Calculated properties

| Crystal | Space group | Functional | Magnetic moment [μB per atom] |
|---|---|---|---|
| HAsO3 | No. 8 | r²SCAN+rVV10 | 0.00 |